Computed values

clean (110) surface of tungsten, reaction C2F3O* → CF3* + CO* at a full inhibitor layer of CF3COOH (bound by CF3COOH → C2OF3* + O* + ½ H2; 3.4 per nm²), supercell area of 1.48 nm²
functional: rev-vdW-DF2//r²SCAN+rVV10
remark: r2SCAN+rVV10 missed its lab check on layers' densities and losses
activation barrier: 1.81 eV

amorphous SiO2 with a methylated surface, used as a model of SiOCH, having 2.8 Si-CH3 and 1.4 OH per square nanometer, reaction O-H* + HfI4 → O-HfI3* + HI, supercell area of 1.45 nm²
functional: optB88-vdW//r²SCAN+rVV10
remark: r2SCAN+rVV10 missed its lab check on barriers; one patch of a glass that a learned potential made; the slab may have a lower form
surface reaction barrier starting from the adsorbed state: 0.47 eV
TS energy relative to separated reactants: -0.54 eV

bare germanium (001) wafer surface, 2×1 reconstructed, reaction GeCl4(g) → GeCl3* + Cl* (dissociative adsorption; the two halves go to facing atoms of two dimer rows) at whichever two nearby dimer atoms give the lowest path (bare Ge and bare Ge), surface supercell of 2.56 nm²
functional: rev-vdW-DF2//r²SCAN+rVV10
remark: r2SCAN+rVV10 missed its lab check on barriers; a barrierless path may exist
barrier height referenced to the adsorbed state: 0.16 eV
transition state energy with respect to the isolated reactants: -0.27 eV
reverse activation energy: 1.67 eV
overall kinetic barrier (largest cumulative energy climb between any state and a later one): 0.16 eV

a-Si3N4 with 4.3 NH2/nm² and 4.3 NH/nm², reaction N-H* + SiHCl3 → N-SiCl3* + H2, supercell area of 1.16 nm²
functional: optB88-vdW//r²SCAN+rVV10
remark: r2SCAN+rVV10 missed its lab check on barriers; includes a surface proton's move; its edge-sharing tetrahedra may be unusually reactive; one patch of a glass that a learned potential made; other bonds change too; the slab has a lower form
surface reaction barrier starting from the adsorbed state: 0.95 eV